formula	space group	functional	result
C15H12Br2N2	P-1	r²SCAN+rVV10	bromine 4p occupation number per atom 5.0; Br 4p-band center vs. VBM (occupied states) -2.89 eV
PbLiClF2	Cmcm	DFT (r2SCAN)	lead 6s occupation number per atom 1.9; Pb 6s-band center vs. VBM (occupied states) -4.98 eV; lead 6p occupation number per atom 0.8; Pb 6p-band center vs. VBM (occupied states) -2.89 eV; chlorine 3p occupation number per atom 5.5; Cl 3p-band center vs. VBM (occupied states) -1.10 eV
InTlNa2I6	R3	r²SCAN+rVV10	thallium 6s occupation number per atom 2.0; Tl 6s-band center vs. VBM (occupied states) -3.81 eV; thallium 6p occupation number per atom 1.0; indium 5s occupation number per atom 1.0; In 5s-band center vs. VBM (occupied states) -5.59 eV; indium 5p occupation number per atom 1.7
Tl3Sr2USe6	C2/m	r²SCAN+rVV10	selenium 4p occupation number per atom 4.7; Se 4p-band center vs. VBM (occupied states) -1.69 eV